Simulation summary

revTPSS run on KAgGeS3 in Pc, No. 7 finished: formation energy = -0.57 eV/atom